{"compound": "W₃Mo₂Ru₃", "space_group": "Pm", "method": "TM", "density of states within about 0.2 eV of the Fermi energy [states/eV per atom]": 0.996}
{"compound": "LuScO₃", "space_group": "R3c", "method": "HSE06 hybrid DFT", "c44 [GPa]": 86.29, "Poisson's ratio (Hill)": 0.287, "longitudinal acoustic velocity (polycrystalline average) [km/s]": 6.302, "transverse sound velocity v_t of the polycrystalline aggregate [km/s]": 3.445, "Debye temperature Θ_D from the average sound velocity [K]": 492.1}
{"compound": "Ag2LaSbTe3S", "space_group": "Pm", "method": "PET-OMat-S+D3(BJ) (machine-learned potential)", "mean atomic volume [Å^3/atom]": 27.0}
{"compound": "TiRh₂Al₅", "space_group": "Cm", "system": "+1.6% uniaxial strain along [001]", "method": "r2SCAN meta-GGA", "longest center-to-vertex distance in the Ti coordination polyhedron [Å]": 3.377, "⟨ε_⊥⟩ [%]": -0.538}